With OFR2, we obtain for AuCl₃ [P2₁/c, no. 14] (+4.5% shear strain between [001] and [010]) an onset of strong absorption (10 per μm) of 1.689 eV, a reflectance at 589 nm of 27.77 %, a refractive index at 589 nm of 2.416, an extinction coefficient at 589 nm of 1.308, a refractive index at 193 nm of 1.794 and an extinction coefficient at 193 nm of 0.317.
With TASK, we obtain for Mg3BN3 [P4/mmm] an onset of strong absorption (10 per μm) of 4.505 eV, a reflectance at 589 nm of 12.24 %, a refractive index at 589 nm of 2.072, an extinction coefficient at 589 nm of 0.080, a refractive index at 193 nm of 2.205 and an extinction coefficient at 193 nm of 0.388.
With LDA, we obtain for Lu₂Te₃ [R3̄m, no. 166] an onset of strong absorption (10 per μm) of 1.817 eV, a reflectance at 589 nm of 41.57 %, a refractive index at 589 nm of 3.922, an extinction coefficient at 589 nm of 1.620, a refractive index at 193 nm of 1.477 and an extinction coefficient at 193 nm of 2.032.
Calculations on Zn8S5Se2Te [P3m1] (-1.5% biaxial strain in the (0001) plane) with HSE06 yield an onset of strong absorption (10 per μm) of 3.967 eV, a reflectance at 589 nm of 18.75 %, a refractive index at 589 nm of 2.528, an extinction coefficient at 589 nm of 0.009, a refractive index at 193 nm of 3.062 and an extinction coefficient at 193 nm of 1.778.
With LDA, we obtain for Sr₂TeSe₂ [I4/mmm, no. 139] an onset of strong absorption (10 per μm) of 1.940 eV, a reflectance at 589 nm of 32.82 %, a refractive index at 589 nm of 3.576, an extinction coefficient at 589 nm of 0.595, a refractive index at 193 nm of 1.559 and an extinction coefficient at 193 nm of 1.790.
With RS-DDH, we obtain for Ba₂Sc₂O₅ [Pbam, no. 55] an onset of strong absorption (10 per μm) of 6.063 eV, a reflectance at 589 nm of 10.38 %, a refractive index at 589 nm of 1.951, an extinction coefficient at 589 nm of 0.000, a refractive index at 193 nm of 2.528 and an extinction coefficient at 193 nm of 0.202.
With PBEsol, we obtain for AgAlSe₂ [P4̄m2, no. 115] (-1.5% biaxial strain in the (001) plane) an onset of strong absorption (10 per μm) of 2.671 eV, a reflectance at 589 nm of 25.86 %, a refractive index at 589 nm of 3.030, an extinction coefficient at 589 nm of 0.329, a refractive index at 193 nm of 2.142 and an extinction coefficient at 193 nm of 2.128. When unstrained AgAlSe2 (chalcopyrite, I-42d) is measured, the refractive index is 2.47.
Calculations on In₂PbF₄ [I4/mmm, no. 139] with HSE06 yield an onset of strong absorption (10 per μm) of 2.914 eV, a reflectance at 589 nm of 18.96 %, a refractive index at 589 nm of 2.542, an extinction coefficient at 589 nm of 0.000, a refractive index at 193 nm of 1.389 and an extinction coefficient at 193 nm of 0.678.